Calculated properties

Ca4AuSnN2 (Amm2), (010) surface, 7.0 Å film by PBEsol → work function 2.9 eV
NaHF₂ (No. 58), neutral vacant F site (Va_F), 32-atom cell, from the pure elements by SevenNet-0 (machine-learned potential) → formation energy 5.1 eV
Ta2WMo5N8 (P3m1) by PBEsol → elastic constant C33 801.1 GPa, elastic constant C44 237.7 GPa, Poisson's ratio (Hill average) 0.243
Mo₂SSe₂Te (No. 156), Cl incorporated on the Se sublattice (Cl_Se) (site 1 of 2), 25% Cl by rMGGAC → net spin moment of the cell 1.02 μB, largest spin moment on one atom 0.911 μB
Ca₂Ru₃O₈ (No. 1) by r2SCAN50 → theoretical widest gap near the Fermi level 5.135 eV, theoretical gap between filled and empty levels 5.135 eV, largest spin moment on one atom 1.673 μB
Pd₂Ni₆N(111) surface (No. 225), 12.7 Å film by r²SCAN → surface energy 1.9 J/m2
cubic Laves phase TiCo₂ by HSE06 → density of states within about 0.4 eV of the Fermi level 0.894 states/eV per atom
RhNiP (No. 129) by MACE-MPA-0 (machine-learned potential) → volume 12 Å³/atom
La₄InTe₃ (No. 139) by MACE-MPA-0 (machine-learned potential) → shear modulus (Hill average) 22.96 GPa, Young's modulus (Hill average) 59.45 GPa, elastic constant C11 122.3 GPa, elastic constant C12 10.46 GPa, elastic constant C13 10.82 GPa, elastic constant C33 125.7 GPa
LaAl3Si (I4mm), Ge substituting for Al (5-fold site), 1 in 15 by PBEsol → density of states within about 0.4 eV of the Fermi level 0.467 states/eV per atom
AgRhF₄ (No. 14), Co incorporated on the Rh sublattice (Co_Rh), 1 in 4 by HSE06 → theoretical gap between filled and empty levels 1.787 eV, net spin moment of the cell 4 μB, largest spin moment on one atom 3.238 μB
NbS₂H (No. 160) by HSE06+D3 → lattice constant a 3.297 Å, lattice constant c 18.92 Å, density 4.420 g/cm³, mean distance to the nearest neighbour 2.200 Å, mean spacing of the layers 6.308 Å